{"compound": "carbon", "space_group": "Fd-3m, #227", "system": "substitutional Si, 1 in 32", "method": "DFT-PBEsol", "substitution energy [eV]": 3.8}
{"compound": "TaS2", "system": "I substituting for S in a sheet, 1 in 24", "method": "PET-OMat-S (machine-learned potential)", "substitution energy [eV]": 0.5}
{"compound": "niobium zirconium nitride NbZrN2", "space_group": "P-6m2, #187", "system": "S atom occupying a N lattice site, 1 in 18", "method": "DFT-r2SCAN", "substitution energy [eV]": 2.7}
{"compound": "HfTaCN", "space_group": "P1, #1", "system": "Zr atom occupying a Hf lattice site (site 2 of 3), 1 in 6", "method": "DFT-PBEsol", "substitution energy [eV]": 0.0}
{"compound": "magnesium zirconium antimonide MgZrSb2", "space_group": "R-3m, #166", "system": "S atom occupying a Sb lattice site, 1 in 14", "method": "DFT-PBEsol", "substitution energy [eV]": -1.7}
{"compound": "hexagonal vanadium diboride", "system": "Mn atom occupying a vanadium lattice site, 1 in 8", "method": "PBE+rVV10L", "remark": "doubtful: it includes the strain energy of another functional's geometry", "substitution energy [eV]": 1.7}
{"compound": "ordered Al0.25Ga0.75P", "space_group": "P-43m, #215", "system": "Ni atom occupying a Ga lattice site, 1 in 12", "method": "r2SCAN+rVV10", "substitution energy [eV]": 1.9}
{"compound": "titanium molybdenum tantalum sulfide TiMo2TaS8", "space_group": "Pmm2, #25", "system": "Cl atom occupying a S lattice site (next to 1 Mo and 2 Ti), 1 in 32", "method": "rev-vdW-DF2", "remark": "doubtful: it includes the strain energy of another functional's geometry", "substitution energy [eV]": -0.9}
{"compound": "ordered Mg0.25Zn0.75O", "space_group": "Pm-3m, #221", "system": "P atom occupying an O lattice site (next to 2 Mg and 4 Zn), 1 in 16", "method": "DFT-PBEsol", "substitution energy [eV]": 6.5}
{"compound": "C15 HfZn2", "space_group": "Fd-3m, #227", "system": "Nb atom occupying a Hf lattice site, 1 in 8", "method": "MACE-MPA-0 (machine-learned potential)", "substitution energy [eV]": 0.2}
{"compound": "ordered Hf0.2Ti0.8N", "space_group": "R-3m, #166", "system": "Ta atom occupying a Hf lattice site, 1 in 4", "method": "DFT-PBEsol", "substitution energy [eV]": 1.3}
{"compound": "ordered In0.5Ga0.5Se0.5Te0.5", "space_group": "R3m, #160", "system": "Bi atom occupying a Se lattice site, under +1% of biaxial strain in the (0001) plane (on the ordered crystal's own axes), 1 in 7", "method": "r2SCAN+D3(BJ)", "remark": "doubtful: it includes the strain energy of another functional's geometry", "substitution energy [eV]": 1.1}
{"compound": "elemental silicon", "space_group": "P-1, #2", "system": "substitutional As (site 4 of 4), 1 in 32", "method": "DFT-PBEsol", "substitution energy [eV]": 0.5}
{"compound": "copper hafnium phosphide Cu2HfP2", "space_group": "P-3m1, #164", "system": "Te atom occupying a P lattice site, 1 in 12", "method": "SCAN", "remark": "doubtful: it includes the strain energy of another functional's geometry", "substitution energy [eV]": 1.5}
{"compound": "TaVO5", "space_group": "Pnma", "system": "Mo substituting for Ta, 1 in 4", "method": "SCAN", "remark": "doubtful: it includes the strain energy of another functional's geometry", "substitution energy [eV]": 3.8}
{"compound": "MgSiO3", "space_group": "C2/m", "system": "Al substituting for Mg, 1 in 6", "method": "SevenNet-l3i5 (machine-learned potential)", "remark": "doubtful: it relaxed to a cell whose proportions differ from the given one's by over 8%", "substitution energy [eV]": 0.9}